Crystal  Space group  Functional  G_VRH [GPa]  Young's modulus (Voigt–Reuss–Hill average) [GPa]  Hill-averaged Poisson ratio  Longitudinal wave velocity of the polycrystalline aggregate [km/s]  Speed of sound (shear waves, polycrystal) [km/s]  Debye temperature from elastic constants [K]
ordered Ba0.2Sr0.8O  #12  PET-MAD-S 1.6 (machine-learned potential)  54.24  134.7  0.242  5.514  3.217  405.4
ordered Cs0.5Rb1.5PBr5  #25  PET-MAD-S 1.6 (machine-learned potential)  5.17  13.37  0.293  2.230  1.207  120.8